* (010) orthorhombic NiScP surface (Pnma, orthorhombic), 3.7 Å thick layer: PBEsol surface energy 2.10 J/m²
* (101̄0) hexagonal ZnCoLa surface (P6̄2m, hexagonal), 18.2 Å thick layer: optPBE-vdW (remark: doubtful: it includes the strain energy of another functional's geometry) surface energy 1.25 J/m²